Simulation summary

compound, symmetry, method, bulk elastic modulus [GPa]
LiCaP, Pnma, r2SCAN, 51
CaLa2O2, I4/mmm, PBEsol, 28
La2Sb, "I4/mmm, No. 139", r²SCAN+rVV10, 56
aluminum monoxide (AlO), "P63/mmc, No. 194", r2SCAN, 71
GdCu18In9Ga8O36, "P-3m1, No. 164", r2SCAN, 149
LiMn2(PO4)2·2H2O, "P1, No. 1", r²SCAN+U, 65
NaGdZn6Ni12O32, "Cm, No. 8", r²SCAN+U, 162
CdGa7Al7PbAs16, "C2, No. 5", r2SCAN, 70